DFT results

We ran r2SCAN on HfTiN₂ (P4/mmm) and found that its strongest Raman line efficiency is 0 ×10⁻⁹ per cm per sr and its total Raman efficiency is 0 ×10⁻⁹ per cm per sr.
When Ti3AlN (Pm-3m) is calculated with r2SCAN, the strongest Raman line efficiency is 0 ×10⁻⁹ per cm per sr and the total Raman efficiency is 0 ×10⁻⁹ per cm per sr.
We ran r2SCAN on MgTiIn2 (P4/mmm) and found that its strongest Raman line efficiency is 0 ×10⁻⁹ per cm per sr and its total Raman efficiency is 0 ×10⁻⁹ per cm per sr.
When L12 Cu₃Ag is calculated with r2SCAN, the strongest Raman line efficiency is 0 ×10⁻⁹ per cm per sr and the total Raman efficiency is 0 ×10⁻⁹ per cm per sr.
We ran r2SCAN on ThPb₃ (Pm3̄m) and found that its strongest Raman line efficiency is 0 ×10⁻⁹ per cm per sr and its total Raman efficiency is 0 ×10⁻⁹ per cm per sr.
We ran r2SCAN on Sc3MgO (Pm-3m) and found that its strongest Raman line efficiency is 0 ×10⁻⁹ per cm per sr and its total Raman efficiency is 0 ×10⁻⁹ per cm per sr.
We ran r2SCAN+U on NiO (nickel(II) oxide) (Fm3̄m) and found that its strongest Raman line efficiency is 0 ×10⁻⁹ per cm per sr and its total Raman efficiency is 0 ×10⁻⁹ per cm per sr.
We ran r2SCAN+rVV10 and r2SCAN on rock-salt barium telluride and found that its strongest Raman line efficiency is 0 ×10⁻⁹ per cm per sr, its total Raman efficiency is 0 ×10⁻⁹ per cm per sr and its mean electronic permittivity is 5.38. In experiments on it, the electronic permittivity is 5.66 (rock-salt).
We ran r2SCAN on MgNi₃C (Pm3̄m) and found that its strongest Raman line efficiency is 0 ×10⁻⁹ per cm per sr and its total Raman efficiency is 0 ×10⁻⁹ per cm per sr.